Calculated properties

AlGa3P4 in I2_12_12_1, orthorhombic, neutral Ga antisite on the Al site, 32-atom cell, from the pure elements
functional: DFT-r2SCAN
formation energy: 0.43 eV

Sr2IrAuIn4 in Amm2, neutral In vacancy (12-fold site), 32-atom cell, from the pure elements
functional: DFT-PBEsol
formation energy: 1.79 eV